Ba2SrCl6 (space group P-62m) (+4.5% shear strain between [1-100] and [0001]) was studied in EV93, where its mean electronic relative permittivity equals 3.062 and its long-wavelength refractive index (mean over directions) equals 1.750.
Within LDA, K2TeBr4I2 (space group I4/mmm) is found to have a mean electronic relative permittivity of 4.655 and a long-wavelength refractive index (mean over directions) of 2.158.
Within r2SCAN, ZnGa$_{2}$S$_{2}$Te$_{2}$ (space group P1) is found to have a mean electronic relative permittivity of 7.314 and a long-wavelength refractive index (mean over directions) of 2.704.
Within r²SCAN+D3(BJ), CsKRb$_{2}$Mg$_{4}$Sb$_{4}$ (space group I4mm) is found to have a mean electronic relative permittivity of 6.618 and a long-wavelength refractive index (mean over directions) of 2.572.
Within PBEsol, K$_{2}$CaPbO$_{4}$ (space group P2/m) (remark: doubtful) is found to have a mean electronic relative permittivity of 4.203 and a long-wavelength refractive index (mean over directions) of 2.050.
Within r2SCAN, Mg2CdZnSe3S (space group Cm) is found to have a mean electronic relative permittivity of 5.057 and a long-wavelength refractive index (mean over directions) of 2.249.
Within r2SCAN, LuCdPO (space group R-3m) (on the lattice of LuZnPO) (remark: doubtful) is found to have a mean electronic relative permittivity of 7.981 and a long-wavelength refractive index (mean over directions) of 2.825.
Sr$_{2}$Bi$_{2}$O$_{2}$Te$_{3}$ (space group C2/m) was studied in PBEsol (remark: doubtful), where its mean electronic relative permittivity equals 13.52 and its long-wavelength refractive index (mean over directions) equals 3.677.
Within PBEsol, BeZn4SeTe4 (space group Imm2) (+1% biaxial strain in the (100) plane) (remark: doubtful) is found to have a mean electronic relative permittivity of 8.487 and a long-wavelength refractive index (mean over directions) of 2.913.
LaCO$_{3}$F (space group P$\bar{6}$2m) (shear strain of +3.6% between the [0001] and [11$\bar{2}$0] directions) was studied in r²SCAN+D4, where its mean electronic relative permittivity equals 3.103 and its long-wavelength refractive index (mean over directions) equals 1.762.
MgZnGeO4 (space group Imma) was studied in r2SCAN, where its mean electronic relative permittivity equals 3.586 and its long-wavelength refractive index (mean over directions) equals 1.894.
Within r2SCAN, LiTaNb$_{2}$O$_{8}$ (space group Cm) is found to have a mean electronic relative permittivity of 4.417 and a long-wavelength refractive index (mean over directions) of 2.102.